Calculated properties

| Formula | Case | Theory | Remark | Result |
|---|---|---|---|---|
| hydroxylated bixbyite Y2O3(111), with 3.1 bridging OH per nm² | surface Y atom (bonded to 5 O, and to O of the adsorbate; 1.5 Å below the adsorbate-free surface's top heavy atom; one of 2 alike) beside reacted acetic acid (split into C2H3O2 (on Y) and H (on O)), coverage 0.52 per nm² | HSE06 ΔSCF on r2SCAN+rVV10 geometries | its lab check passed, but had no case like this; other products may be lower; less sure for a transition metal in a compound | core-level Y 3d5/2 binding-energy shift (relative to the substrate's own line) 0.61 eV |
| (101)-oriented α-cristobalite SiO₂ with a single-silanol surface concentration of 4.9 × 10¹⁴ cm⁻² | Y atom (bonded to 15 C, and to O of the surface) of intact adsorbed Y(EtCp)3, coverage = 0.61/nm2 | PBEsol ΔSCF on r2SCAN+rVV10 geometries | not checked against measurements; less sure for a transition metal in a compound | core-level Y 3d5/2 binding-energy shift (relative to Y bonded to 15 C in gaseous Y(EtCp)3) -0.32 eV |